First-principles data

We ran rev-vdW-DF2 on the loss of one H atom from adsorbed CHNC to the Co(0001) surface, leaving CNC* and H* (remark: not checked against measurements) and found that its reaction energy (each species adsorbed separately) is 0.05 eV. We ran HSE06 on r2SCAN geometries on an In atom (bonded to 5 O; 2.97 Å from the defect) at interstitial H (charge +1; as a hydroxyl; nearest metals In at 2.6 Å, In at 2.7 Å, In at 2.7 Å, In at 2.8 Å and In at 3.0 Å) in amorphous oxide of In and Zn in the atomic ratio 5:1 (remark: such values missed their lab check, which had only other elements; a learned potential made the glass) and found that its quadrupole coupling C_Q of ¹¹⁵In is 219 MHz. When the As_{Si}–V_{O} pair in α-quartz silica (charge 0, spin 1/2, about C1 symmetry, nucleus: O with 1 Si at 1.60 Å and 1 As at 1.78 Å, 4.56 Å from the atom with the most spin) is calculated with HSE06, the net p spin on the atom (in its PAW sphere) is 0.057 electrons. When the reaction O-H* + O-Hf(NEtMe)3* → (O)2Hf(NEtMe)2* + HNEtMe (later ligand exchange; following O-H* + Hf(NEtMe)4 → O-Hf(NEtMe)3* + HNEtMe; the grafted Hf is bonded to two O of the surface) on amorphous InGaZnO4 with 6.9 OH per nm² (1.16 nm² cell) is calculated with r2SCAN+rVV10 (remark: may be largely strain; one patch of a glass that a learned potential made; other bonds change too), the zero-point correction to the reaction energy (to the separated products) is 0.07 eV. When the reaction O-H* + HfCp(NMe2)3 → O-Hf(C5H5)(NMe2)2* + HNMe2 (HfCp(NMe2)3 = (cyclopentadienyl)tris(dimethylamido)hafnium) at a full inhibitor layer of 3-hexyne (bound by hexyne + H* → C6H11*; 2.5 per nm²), less one molecule per cell, on amorphous HfO2 with 6.7 OH/nm² (slab cell with a surface area of 1.19 nm²) is calculated with ωB97M-V//r2SCAN+rVV10 (remark: not checked against measurements; a spectator ligand has slipped on or left its metal; one patch of a glass that a learned potential made), the reaction energy (from the separated reactants to the adsorbed products) is -1.22 eV. We ran r2SCAN+rVV10 on MoCl5 adsorbed on NH2/OH/NH-terminated amorphous Si2N2O (1.7, 3.4 and 3.4 groups/nm², respectively) (slab cell with a surface area of 1.18 nm²) (remark: not checked against measurements; includes a surface proton's move; one patch of a glass that a learned potential made; the slab has a lower form) and found that its molecular adsorption energy (negative if bound) is -1.47 eV. We ran harmonic transition-state theory on RPBE//rev-vdW-DF2 on the surface reaction cyclo[C(CH2CH3)(SiH3)CHCHCHCH](ads) → EtCp(ads) + SiH3(ads) on NiSi2(111) with Si termination and found that its log10 of the backward rate constant in s⁻¹ (300 °C, per site at unit coverages) is -3.4 and its log10 of the reaction probability per collision from the gas (300 °C) is -15.4. When gaseous YHCl2 (name: dichlorohydridoyttrium) is calculated with ωB97M-V//ωB97X-D3(BJ), the H 1s share of the orbital emptied by vertical ionization is 67 %, the Y 4d share of the orbital emptied by vertical ionization is 10 %, the Y 5s share of the orbital emptied by vertical ionization is 9 %, the Cl 3p share of the orbital emptied by vertical ionization is 8 %, the share of the orbital emptied by vertical ionization that lies outside the free atoms' occupied shells is 5 % and the root-mean-square radius of the orbital emptied by vertical ionization is 1.5 Å. We ran ωB97M-V//ωB97X-D3(BJ) on the ionizing collision of an electron with a free SeOBr molecule producing SeBr + O⁺ + 2e (remark: not checked against measurements) and found that its thermochemical threshold energy at 0 K is 17.53 eV. When a Cl atom (in Cl2Nb; bonded to Nb; one of 2 alike) of reacted NbCl5 (split into Cl2Nb (on Si) and 3 × Cl (on Si)) on bare Si(100) slab with p(2×2) dimer buckling (adsorbed at a surface density of 0.85 × 10¹⁴ per cm²) is calculated with r2SCAN on r2SCAN+rVV10 geometries (remark: other products may be lower), the Bader charge of Cl (ground state) is -0.49 e and the range of the initial-state Cl 2p3/2 shifts over the like atoms (highest less lowest) is 0.33 eV. We ran transition-state theory on rev-vdW-DF2//r2SCAN+rVV10 on the reaction PH3 → PH2* + H* (with the H going to the surface's O) on amorphous Al2O3 with 7.2 OH/nm² (supercell area 1.11 nm², p_gas = 10 Pa) (remark: this method missed its lab check on sticking probabilities; includes a surface proton's move; one patch of a glass that a learned potential made; other bonds change too; the slab has a lower form) and found that its Arrhenius activation energy of the reaction from the adsorbed state (250 °C) is 1.25 eV, its log10 of the rate constant of the reaction from the adsorbed state in s⁻¹ (250 °C) is 0.2 and its log10 of the forward rate per site in s⁻¹, ignoring the reverse reaction (250 °C) is -7.0. We ran CCSD(T)//ωB97X-D3(BJ) on VO(NH2)3 → V(NH2)3 + O (gas phase) (remark: not checked against measurements; some of this molecule's thresholds have a large triples correction) and found that its bond dissociation energy at 0 K is 6.72 eV.